Computed values

hexagonal WN (10-10) in #186, 10.0 Å film / MACE-MPA-0 (machine-learned potential) / surface formation energy 1.82 J/m2
monoclinic ZrTiGeSi3 (100) in #5, 4.3 Å film / PET-MAD-S 1.6 (machine-learned potential) / surface formation energy 1.34 J/m2
orthorhombic LiC (100) in #71, 5.4 Å film / optB88-vdW (remark: doubtful: it includes the strain energy of another functional's geometry) / surface formation energy 0.76 J/m2
MgZnSe2 in R3m, (11-20) surface, 6.1 Å film / PET-OMat-S (machine-learned potential) / surface formation energy 0.39 J/m2
rock-salt ZrN in Fm-3m, (001) surface, 6.8 Å film / LDA (remark: doubtful: it includes the strain energy of another functional's geometry) / surface formation energy 1.88 J/m2
fcc Pt (111), 6.9 Å film / GGA-PBE / surface formation energy 1.56 J/m2; vs observed: Pt (Fm-3m): mean surface energy 2.28 J/m² (polycrystal)
trigonal Ni2Cu (11-20) in #164, 6.3 Å film / GGA-PBE / surface formation energy 2.01 J/m2
cubic PbGe (110) in #216, 13.6 Å film / LDA (remark: doubtful: it includes the strain energy of another functional's geometry) / surface formation energy 0.70 J/m2
rock-salt PbTe in Fm-3m, (001) surface, 12.9 Å film / vdW-DF-cx (remark: doubtful: it includes the strain energy of another functional's geometry) / surface formation energy 0.35 J/m2
cubic InN (110), 5.3 Å film / MACE-MPA-0 (machine-learned potential) / surface formation energy 1.35 J/m2
CsKH2F4 in I422, (100) surface, 11.9 Å film / PET-MAD-S 1.6 (machine-learned potential) (remark: doubtful: the cells may differ in a second way, such as a distortion that only some of them made, so their differences needn't come from the stated change) / surface formation energy 0.12 J/m2
rhombohedral CoCu3Al2 (11-20) in #166, 3.9 Å film / PET-OMat-S (machine-learned potential) / surface formation energy 1.05 J/m2
Ag in Fm-3m, (111) surface, 16.4 Å film / SCC-DFTB (tight binding) / surface formation energy 1.08 J/m2; vs observed: Ag (Fm-3m): mean surface energy 1.14 J/m²
SiGeO4 in Cmmm, (100) surface, 12.3 Å film / GGA-PBEsol (remark: doubtful: it includes the strain energy of another functional's geometry) / surface formation energy 1.27 J/m2
tetragonal SrPd2As2 (100) in #139, 4.4 Å film / MACE-MPA-0 (machine-learned potential) / surface formation energy 0.67 J/m2
orthorhombic Nb2C (100) in #62, 10.9 Å film / PET-OMAD-S (machine-learned potential) / surface formation energy 2.98 J/m2
trigonal GaAlAs2 (11-20) in #156, 10.0 Å film / PBE+D3 (remark: doubtful: it includes the strain energy of another functional's geometry) / surface formation energy 0.79 J/m2
VNbC2 in P4/mmm, (110) surface, 4.4 Å film / GGA-PBE / surface formation energy 1.41 J/m2
orthorhombic CoFe (100) in #65, 6.9 Å film / GGA-PBEsol / surface formation energy 2.91 J/m2
CoNiSi2 in P21, (100) surface, 4.4 Å film / MACE-MPA-0 (machine-learned potential) / surface formation energy 1.38 J/m2
B2 NiAl (110), 10.2 Å film / MEAM (force field) / surface formation energy 1.65 J/m2
ScGaN2 in P3m1, (11-20) surface, 5.0 Å film / GGA-PBE (remark: doubtful: it includes the strain energy of another functional's geometry) / surface formation energy 1.50 J/m2
zinc-blende GaAs (110), 6.0 Å film / PBE+SOC (remark: doubtful: it includes the strain energy of another functional's geometry) / surface formation energy 0.62 J/m2; vs observed: surface energy 0.86 J/m² (zinc-blende, (110) face)
α-Ga2O3 (0001), 4.5 Å film / PET-MAD-S 1.6 (machine-learned potential) / surface formation energy 1.27 J/m2
tetragonal SrFe2As2 (101) in #139, 3.7 Å film / GGA-PBE (remark: doubtful: it includes the strain energy of another functional's geometry) / surface formation energy 1.09 J/m2
cubic MoTi (110) in #221, 11.1 Å film / PET-OMat-S (machine-learned potential) / surface formation energy 1.91 J/m2
Pb4SnS3Te2 in I4mm, (010) surface, 12.5 Å film / GGA-PBE / surface formation energy 0.04 J/m2
IrSbTe in Pca21, (100) surface, 6.4 Å film / GGA-PBE (remark: doubtful: it includes the strain energy of another functional's geometry) / surface formation energy 0.90 J/m2
tetragonal CoNiSi4 (110) in #141, 5.7 Å film / GGA-PBEsol / surface formation energy 1.86 J/m2
NaLi2H3 in P-3m1, (10-10) surface, 10.5 Å film / GGA-PBEsol / surface formation energy 0.77 J/m2
rhombohedral AgCuAl (11-20) in #160, 5.7 Å film / GGA-PBE / surface formation energy 0.99 J/m2
monoclinic GeSi2N4 (010) in #11, 5.9 Å film / PET-MAD-S 1.6 (machine-learned potential) / surface formation energy 2.64 J/m2